formula; case; functional; remark; result
isolated neutral Mg–Te diatomic system; lowest state found, classical two-body scattering using the repulsive portion of V(R), COM collision energy; scalar-relativistic MP2; not checked against measurements; "diffusion cross section at 100 eV 3.82 Å²; diffusion cross section at 300 eV 2.29 Å²; diffusion cross section at 1000 eV 1.16 Å²"
association complex formed by Co(CH2CHCH2)(CO)3 and BH3 in the gas phase before they exchange ligands to yield CoH(CO)3 and BH2CH2CHCH2; singlet state; ωB97M-V//ωB97X-D3(BJ); not checked against measurements; H − H(separated reactants) at 298 K -40.2 kJ/mol
amorphous HfO2 sandwiched between TaN(001) electrodes; "N atom (bonded to 6 Ta at 2.15 to 2.40 Å; 4.4 Å into the electrode from the electrode's outer plane) in a stack"; r2SCAN ΔSCF; "atoms' shifts narrowly missed their lab check; one small model of the interface"; "N 1s XPS peak position in binding energy (EF = 0, calibrated to one measured peak) 397.92 eV; EB(N 1s) − mean EB(N 1s, electrode interior) 0.04 eV"
electron-impact fragmentation of WO2S gas into the cation WOS⁺ and the atomic anion O⁻; -; ωB97M-V//ωB97X-D3(BJ); not checked against measurements; thermochemical onset at 0 K 13.16 eV
amorphous TiO2 with 4.1 OH per nm²; reaction butanal → butanal* (bound by its C and its O), 1.46 nm² cell; r2SCAN+rVV10; one patch of a glass that a learned potential made; "net Bader charge of the reacting Ti atom at the TS 2.37 e; net Bader charge of the reacting C atom at the TS 1.01 e"
substitutional chlorine impurity (Cl_O) in amorphous In-Ga-Zn-O of composition In:Ga:Zn = 2:3:1; on a threefold-coordinated O site with Ga (1.84, 1.87 Å) and In (2.07 Å) neighbors in the pristine host; HSE06 (relaxed in HSE06); "a learned potential made the glass; not checked against measurements; one site in one model; the ion has left its site, so it's more like an interstitial near a neutral vacancy; includes a lasting rearrangement of the glass; the glass itself moved as HSE06 relaxed it"; (+/−) thermodynamic transition level below the conduction band edge -0.41 eV
clean (0001) surface of ruthenium; O atom (bonded to C, and to Ru of the surface) of intact adsorbed CF3COOH, coverage 0.99 × 10¹⁴ cm⁻²; r2SCAN ΔSCF on r2SCAN+rVV10 geometries; not checked against measurements; "BE(O 1s) + Φ(adsorbate-free surface) − BE(O 1s, O bonded to C in CF3COOH gas) -4.18 eV; O 1s XPS shift due to initial-state effects, relative to C-bound O in CF3COOH vapor, after adding the work function of the surface without adsorbate 0.04 eV; O 1s final-state shift (screening part only) vs. C-bonded O in CF3COOH(g), after adding the adsorbate-free surface work function -4.22 eV"
RuAl(110) (clean surface); "W atom (in Cl3OW; bonded to O and 3 Cl, and to 2 Ru and Al of the surface) of reacted WOCl4 (split into Cl3OW (on Al and Ru) and Cl (on Al and Ru)), coverage 1.00 × 10¹⁴ cm⁻²"; r2SCAN ΔSCF on r2SCAN+rVV10 geometries; "its lab check passed, but had no case like this; its calibration, in a metal, may not carry over; other products may be lower; less sure for a transition metal in a compound"; BE(W 4f7/2) relative to the Fermi edge with single-line experimental calibration 32.95 eV